Within HSE06, orthorhombic Rb2HfF6 [No. 63] is found to have a calculated band gap of 9.1 eV.

rhombohedral Fe3Ni [No. 166] (transition: Curie) was studied in r2SCAN linear response, mean field, where its mean-field Curie temperature by linear response equals 2266 K.

ZnCoS2 [I-42d] was studied in r2SCAN, where its largest altermagnetic splitting equals 0.11 eV and its lead of the best altermagnetic order over the best other equals 18.8 meV per magnetic atom.

triclinic BePO3F [No. 1] was studied in r2SCAN, where its electronic permittivity by r2SCAN equals 1.80.

Within r2SCAN+U+rVV10, rhombohedral MnMoCl6 [No. 148] is found to have a calculated band gap of 0.7 eV.

PrRe4B4 [P42/n] was studied in PBE (remark: 4f moments left out), where its net moment equals 0.0 μB/atom.

monoclinic Mn3Fe2O8 [No. 12] was studied in r2SCAN+U, where its density equals 4.78 g/cm³ and its energy above competing phases equals 66 meV/atom.

Within PBE, tetragonal FeB [No. 141] is found to have a density of 6.91 g/cm³, an energy above competing phases of -65 meV/atom, a cohesive energy of 5.97 eV/atom and a states at Fermi level of 0.67 per eV per atom. When FeB (Pnma) is measured, the density is 6.75 g/cm³.